DFT results

## RuIrTeO6 (P2_1, no. 4)
r²SCAN+rVV10 results
atomic volume: 11.7 A^3/atom

## Ti4CrZn3Ga8 (P4/mmm)
GGA-PBEsol results
atomic volume: 14.5 A^3/atom